DFT results

r2SCAN meta-GGA gives monoclinic Ti₅Ga₄O₁₆ in C2/m a magnetic moment per atom of 0.00 Bohr magnetons per atom.
r²SCAN+rVV10 gives Pnma BeAl2O4(100) on P21/c La2Si2O7(001) an ideal work of separation of 2.00 J m⁻², a minimum interfacial distance of 1.78 Å and an interface dipole of 0.513 eV.
r²SCAN+rVV10 with HSE06 band edges predicts that F-43m AlAs(110) on Cmcm Al2TiO5(010) has an Ev(film) - Ev(substrate) of 3.32 eV and an Ec(film) - Ec(substrate) of 0.583 eV.
r²SCAN+rVV10 predicts that rock-salt KF(100)/hexagonal GaN(101̄0), lattice match 2 has an ideal work of separation of 0.625 J m⁻², a minimum interfacial distance of 2.00 Å and an interface dipole of -2.92 eV.